First-principles data

Q: What does transition-state theory on optB88-vdW//r²SCAN+rVV10 give for trichloro(cyclopentadienyl)hafnium adsorbed on a full inhibitor layer of acetic acid (bound by AcOH → C2H3O2* + ½ H2; 7.6 per nm²) on clean ruthenium (0001) surface (1.57 nm² supercell, gas pressure 10 Pa) (remark: not checked against measurements; with estimated vibrations)?
A: The log₁₀ of the equilibrium fractional surface coverage of the undissociated molecule at 250 °C, reactions excluded is -9.4.

Task: estimate the transition-state theory on rev-vdW-DF2//r²SCAN+rVV10 result for (1-ethyl-1,4-cyclohexadiene)(ethylbenzene)ruthenium adsorbed on amorphous SiO2 with 4.1 OH per nm² (1.45 nm² cell, gas at 10 Pa) (remark: not checked against measurements; one patch of a glass that a learned potential made; the reference surface relaxed to a lower form; the slab has a lower form).
Answer: log₁₀ of the equilibrium fractional surface coverage of the undissociated molecule at 250 °C, reactions excluded -5.1